First-principles data

formula	space group	functional	result
Li2BaTa2O7	I4/mmm	r2SCAN	volume 12.0 Å³/atom
Rb$_3$CrF$_6$ (rubidium chromium fluoride)	No. 225	r2SCAN+U	energy of formation -3.09 eV/atom